Formula, System, Functional, Remark, Result
aqueous Al–As oxidation reaction between Br2 and the Al(OH)2(H2O)–AsH2 molecular cluster model of AlAs, "reactants plus 3 explicit H2O, etchant conc. 1 M, multistep oxidative route", PBE0-D3(BJ)/SMD//B3LYP-D4, "this method missed its lab check; no saddle was found, so a constrained structure stands in for it; in ωB97M-V/SMD it lies below a neighboring minimum, so is no barrier from that side; includes the metal's uptake of water; the metal may hold too few waters", "first transition-state Gibbs energy relative to separated reactants for As–Br formation and Br–Br dissociation at 25 °C -3.2 kJ/mol; ΔG_TS2 relative to the free reactants (As-O bond forming, T = 25 °C) -204.3 kJ/mol"
Si-C bond oxidation of SiF3-CH2SiH3 (cluster model for SiC or SiCO) by aqueous H2SO5, "multi-step oxidation pathway, 3 extra explicit waters, 1 mol L⁻¹ pre-associated etchant", r2SCAN-D4/SMD//B3LYP-D4, "this method missed its lab check; in ωB97M-V/SMD it lies below a neighboring minimum, so is no barrier from that side", "relative Gibbs energy of TS1 (Si-O bond forming and H transfer, 25 °C, separated reactants taken as zero) 52.7 kJ/mol"
"aqueous cleavage of the Ge-Ge bond of GeH2-Ge on an edge of a ten-atom cage cut from germanium and capped with H, as on a (100) face (a cluster model of germanium) by HF2⁻", "adduct-free direct pathway, 1 M etchant, 3 added explicit waters", ωB97M-V/SMD//B3LYP-D4, "this method missed its lab check; no saddle was found, so a constrained structure stands in for it", "free energy of transition state TS1 above the separated reactants, Ge-F formation, Ge-Ge breaking and transfer of 2 H, 25 °C 139.0 kJ/mol"